Simulation summary

CoSi2 (No. 225) by RPBE + defect scattering theory (remark: not checked against measurements) → residual resistivity per at.% excess Co (dilute limit, Co interstitials as the compensating defect) 8.08 μΩ·cm, dilute-limit residual resistivity increase per at.% of excess Si, off-stoichiometry accommodated by Si antisites on the Co sublattice 7.46 μΩ·cm